Rh4GaAlSn2 (space group Pmmm) was studied in r2SCAN (remark: without LO-TO splitting), where its top zone-centre optical mode equals 277 1/cm.